First-principles data

| crystal | space group | case | functional | surface energy per unit area [J m-2] |
|---|---|---|---|---|
| LaYBiTe | R3m | (11-20) face, 6.7 Å thick film | PET-MAD-S 1.6 (machine-learned potential) | 0.94 |
| Ti<sub>2</sub>WAl | Fm-3m | (110) face, 6.7 Å thick film | EAM (force field) | 1.44 |
| Ta<sub>2</sub>AuAl | P4/mmm | (110) face, 8.1 Å thick film | DFT (PBEsol) | 2.24 |
| Ir<sub>2</sub>Co<sub>4</sub>Pt | Imm2 | (100) face, 5.2 Å thick film | DFT (PBEsol) | 2.85 |